DFT results

compound	symmetry	system	method	remark	specific surface energy [J m⁻²]
Sc2TiRu3Si3(010) surface	Amm2	17.4 Å film	HSE06	doubtful: it includes the strain energy of another functional's geometry	2.40
Ag4Cu3(100) surface	I4mm	5.6 Å film	r²SCAN+SOC	doubtful: it includes the strain energy of another functional's geometry	1.18
CrAsTe(100) surface	Pca21	9.4 Å film	PET-OMat-S (machine-learned potential)	-	0.58
Ru2Si(100) surface	C2/m	4.9 Å film	r2SCAN	-	2.84
NbW2Mo(110) surface	Fm-3m	4.5 Å film	r2SCAN	-	3.04
Pb4CdS5(110) surface	I4	6.5 Å film	r2SCAN	-	0.23
Ca2CrN3	P-1	(100) surface, 9.4 Å film	revTPSS	doubtful: it includes the strain energy of another functional's geometry	1.12
InAlPSb(11-20) surface	P3m1	10.6 Å film	PET-OMAD-S (machine-learned potential)	-	0.44
Y3Ir	Pnma	(100) surface, 7.2 Å film	PET-OMAD-S (machine-learned potential)	-	1.21
LiCNS	Pnma	(010) surface, 5.4 Å film	PBEsol	-	0.15
V4NiGa(100) surface	Cmmm	7.8 Å film	SevenNet-0 (machine-learned potential)	-	2.24
RbSnCl3 (rubidium tin trichloride)	P21/m	(100) slab, 5.5 Å film	PBEsol	-	0.11
HfIr2In	I4/mmm	(100) surface, 8.6 Å film	PBEsol	-	2.19
SrIr2Si2	I4/mmm	(100) surface, 16.4 Å film	HSE12	doubtful: it includes the strain energy of another functional's geometry	1.84
NaAgIn2Te4(100) surface	I-42m	6.4 Å film	PBEsol	-	0.50
Hf4Zr2CN5(010) surface	C2/m	14.5 Å film	HSE06	doubtful: it includes the strain energy of another functional's geometry	2.95